Task: estimate the GGA-PBEsol result for hexagonal tantalum diboride.
Answer: electrons' mean free path at 300 K 6.647 nm